Computed values

When NiHfSi4 (R-3m) is calculated with DFT (r2SCAN) (remark: doubtful: it includes the strain energy of another functional's geometry), the energy of formation is -0.35 eV per atom.
When Al5P4Bi (I-4) is calculated with DFT (PBE) (remark: doubtful: it includes the strain energy of another functional's geometry), the energy of formation is -0.45 eV per atom.
We ran DFT (PBE) on Ruddlesden–Popper Zr2Ba3O7 (remark: doubtful: it includes the strain energy of another functional's geometry) and found that its energy of formation is -3.17 eV per atom.
We ran PBE+D3(BJ) on Al2Ga5InSe8 (P3m1) and found that its energy of formation is -0.56 eV per atom.
When TiSiC2 (P63mc) is calculated with MACE-MPA-0 (machine-learned potential), the energy of formation is -0.07 eV per atom.
We ran PBE+D3(BJ) on WSTe (P63mc) and found that its energy of formation is -0.46 eV per atom.
We ran LAK on In3Al2NSb4 (R3m) (remark: doubtful: it includes the strain energy of another functional's geometry) and found that its energy of formation is 0.08 eV per atom.
We ran DFT (r2SCAN) on GaY3O6 (R3) (remark: doubtful: it includes the strain energy of another functional's geometry) and found that its energy of formation is -3.38 eV per atom.